At the r²SCAN level, an aluminum substitutional on zinc (site 3 of 3) in intermetallic SrZn3 (space group C2/m) (1/27 substitution) shows a near-Fermi-level density of states (DOS, window half-width ≈ 0.4 eV) of 0.446 states/eV per atom.

According to HSE06, an yttrium substitutional on lanthanum in lanthanum hafnium antimonide (La3HfSb5) (space group P63/mcm) (1/12 substitution) has a near-Fermi-level density of states (DOS, window half-width ≈ 0.4 eV) of 0.246 states/eV per atom.

According to r²SCAN+SOC, zirconium disilicide (space group C2/c) has a near-Fermi-level density of states (DOS, window half-width ≈ 0.4 eV) of 0.246 states/eV per atom.

At the PBEsol level, neutral arsenic on the sulfur site in Cu3AsS4 (space group P-43m) (32-atom supercell) shows a near-Fermi-level density of states (DOS, window half-width ≈ 0.4 eV) of 0.417 states/eV per atom.

At the r²SCAN+SOC level, calcium zinc germanide (Ca2Zn3Ge) (space group Pmc21) shows a near-Fermi-level density of states (DOS, window half-width ≈ 0.4 eV) of 0.335 states/eV per atom.

At the r²SCAN level, a neutral missing cobalt atom in hafnium cobalt arsenide (HfCoAs) (space group Pnma) (24-atom supercell) shows a near-Fermi-level density of states (DOS, window half-width ≈ 0.4 eV) of 0.451 states/eV per atom.

At the SG4 level, a neutral native carbon interstitial in titanium niobium gallium carbide (TiNbGaC) (space group P-6m2) (32-atom supercell) shows a near-Fermi-level density of states (DOS, window half-width ≈ 0.4 eV) of 0.341 states/eV per atom.

At the PBEsol level, Zr substituting for Hf in Hf2Nb2Ti3C7 (space group R-3m) (16.7% Zr) shows a near-Fermi-level density of states (DOS, window half-width ≈ 0.4 eV) of 0.230 states/eV per atom.

According to r²SCAN, hafnium iridium boride (HfIr3B4) (space group P63/m) has a near-Fermi-level density of states (DOS, window half-width ≈ 0.4 eV) of 0.244 states/eV per atom.

According to r²SCAN+SOC, molybdenum carbide (Mo4C3) (space group R3m) (remark: doubtful: the average over energy may be far from the value at the Fermi level itself, and can even change the other way) has a near-Fermi-level density of states (DOS, window half-width ≈ 0.4 eV) of 0.541 states/eV per atom.

According to PBEsol, a neutral missing platinum atom in intermetallic TaFePt2 (space group P4/mmm) (32-atom supercell) has a near-Fermi-level density of states (DOS, window half-width ≈ 0.4 eV) of 0.628 states/eV per atom, a spin polarization around the Fermi energy of -52.74 %, a M_tot per cell of 7.372 Bohr magnetons and a maximum atom-resolved spin moment of 1.362 Bohr magnetons.

At the r²SCAN level, a neutral interstitial oxygen atom in lanthanum iridium tin antimonide (La2Ir4Sn3Sb) (space group P-4m2) (30-atom supercell) shows a near-Fermi-level density of states (DOS, window half-width ≈ 0.4 eV) of 0.417 states/eV per atom.